Computed values

crystal  space group  system  method  remark  result
HfZrInN  P2/m  1 + 1 superlattice  MS0  -  electronic DOS in a window of about ±0.4 eV centered on the Fermi energy 0.379 states/eV per atom
Mo3W3Si2  R32  1 + 1 superlattice  r2SCAN+D3(BJ)-ATM+SOC  -  electronic DOS in a window of about ±0.4 eV centered on the Fermi energy 0.431 states/eV per atom
TiNbPd4Al2  P-3m1  superlattice with a 2 + 2 repeat  MS-PBEl  -  electronic DOS in a window of about ±0.4 eV centered on the Fermi energy 0.566 states/eV per atom
Ir3Au2  R-3m  -  r²SCAN  -  electronic DOS in a window of about ±0.4 eV centered on the Fermi energy 0.973 states/eV per atom
Zr2Ti2Ag  Cmmm  1 + 1 superlattice  LDA  -  electronic DOS in a window of about ±0.4 eV centered on the Fermi energy 1.177 states/eV per atom
SrCaAu2Bi2  P3m1  1 + 1 superlattice  LDA  -  electronic DOS in a window of about ±0.4 eV centered on the Fermi energy 0.199 states/eV per atom
ordered HfZrCSe0.5S0.5  P-6m2  superlattice with a 3 + 3 repeat  r²SCAN  -  electronic DOS in a window of about ±0.4 eV centered on the Fermi energy 0.213 states/eV per atom
ordered CrRuFeIn0.5Ga0.5  P-4m2  superlattice with a 1 + 1 repeat  r2SCAN+SOC  -  electronic DOS in a window of about ±0.4 eV centered on the Fermi energy 0.963 states/eV per atom; largest local magnetic moment (spin contribution) 2.413 Bohr magnetons; largest orbital moment magnitude on any atom 0.077 Bohr magnetons
CaIrPtSi2  P4/nmm  -  HSE12s  -  electronic DOS in a window of about ±0.4 eV centered on the Fermi energy 0.295 states/eV per atom
ZrSnS2Te2  Cm  -  LDA  -  electronic DOS in a window of about ±0.4 eV centered on the Fermi energy 0.312 states/eV per atom
HgCu2SbS4  I-42m  -  WC  doubtful: the average over energy may be far from the value at the Fermi level itself, and can even change the other way  electronic DOS in a window of about ±0.4 eV centered on the Fermi energy 0.322 states/eV per atom
HfTiSeTe3  Pm  -  M11-L  -  electronic DOS in a window of about ±0.4 eV centered on the Fermi energy 0.377 states/eV per atom
ordered Ba0.5Sr0.5Ag2Al  Amm2  superlattice with a 1 + 1 repeat  mBEEF  -  electronic DOS in a window of about ±0.4 eV centered on the Fermi energy 0.541 states/eV per atom
L12 TaCo3  -  -  LDA  -  electronic DOS in a window of about ±0.4 eV centered on the Fermi energy 1.152 states/eV per atom
Pd2AlSn  Pmc21  1 + 1 superlattice  SOGGA11  -  electronic DOS in a window of about ±0.4 eV centered on the Fermi energy 0.270 states/eV per atom
Pd3Cu2Sb  Cmmm  -  r²SCAN  -  electronic DOS in a window of about ±0.4 eV centered on the Fermi energy 0.354 states/eV per atom
Ir2Rh4Al3Ga3  Pmmm  2 + 2 superlattice  HSE12s  -  electronic DOS in a window of about ±0.4 eV centered on the Fermi energy 0.256 states/eV per atom
CoNiInSb  Pmn21  -  PBEsol  -  electronic DOS in a window of about ±0.4 eV centered on the Fermi energy 0.694 states/eV per atom
Ru3Co2Cu  P3m1  -  LDA  -  electronic DOS in a window of about ±0.4 eV centered on the Fermi energy 0.944 states/eV per atom; spin polarization near the Fermi level -21.24 %; largest local magnetic moment (spin contribution) 1.551 Bohr magnetons
VRh  Cmmm  -  HSE06  -  electronic DOS in a window of about ±0.4 eV centered on the Fermi energy 0.298 states/eV per atom
NbNi  P4/mmm  -  PBEsol  -  electronic DOS in a window of about ±0.4 eV centered on the Fermi energy 0.890 states/eV per atom
TiNi2SiGe  I4mm  superlattice with a 1 + 1 repeat  r2SCAN-L  -  electronic DOS in a window of about ±0.4 eV centered on the Fermi energy 0.727 states/eV per atom
VO2(R)  -  -  WC  -  electronic DOS in a window of about ±0.4 eV centered on the Fermi energy 0.559 states/eV per atom; spin polarization near the Fermi level 75.66 %; largest local magnetic moment (spin contribution) 0.898 Bohr magnetons
ordered CoTe0.5Se0.5S  Pm  superlattice with a 1 + 1 repeat  PBEsol  -  electronic DOS in a window of about ±0.4 eV centered on the Fermi energy 0.730 states/eV per atom
Ti6MoFe  Pm-3  -  PBEsol  -  electronic DOS in a window of about ±0.4 eV centered on the Fermi energy 1.639 states/eV per atom
TaMoVCrC2  Pm  superlattice with a 2 + 2 repeat  r²SCAN  -  electronic DOS in a window of about ±0.4 eV centered on the Fermi energy 0.617 states/eV per atom
ordered TiSe0.5S0.5  P-6m2  superlattice with a 4 + 4 repeat  PBEsol  -  electronic DOS in a window of about ±0.4 eV centered on the Fermi energy 0.347 states/eV per atom
ordered Zr0.5Ti0.5PtSi2  C2/m  superlattice with a 2 + 2 repeat  HSEsol  -  electronic DOS in a window of about ±0.4 eV centered on the Fermi energy 0.202 states/eV per atom
Ti6ZnSn  P4/mmm  superlattice with a 1 + 1 repeat  r²SCAN  -  electronic DOS in a window of about ±0.4 eV centered on the Fermi energy 1.196 states/eV per atom
Zr2CdC  Cmcm  -  r²SCAN  -  electronic DOS in a window of about ±0.4 eV centered on the Fermi energy 0.404 states/eV per atom
Zr3GaN  Cmcm  -  HSE06  -  electronic DOS in a window of about ±0.4 eV centered on the Fermi energy 0.413 states/eV per atom
BaSrCu6Si2  P21/m  2 + 2 superlattice  r2SCAN+SOC  -  electronic DOS in a window of about ±0.4 eV centered on the Fermi energy 0.420 states/eV per atom